Simulation summary

| Compound | Case | Functional | Remark | Mean linear lattice strain if the cell were freed [%] | Lattice strain along c if the cell were freed [%] | Lattice strain perpendicular to c if the cell were freed [%] | Linear lattice strain per dopant density [Å³] | Calculated change in the band gap from the dopants' lattice strain alone [eV] |
|---|---|---|---|---|---|---|---|---|
| InAlP2 (P-4m2) with Sn on 12.5% of the Al sites (1.4×10²¹ cm⁻³) | ordered alloy, periodic array of neutral dopants, at the undoped r2SCAN lattice | r2SCAN | not checked against measurements | 0.715 | 0.441 | 0.852 | 5.25 | 0.051 |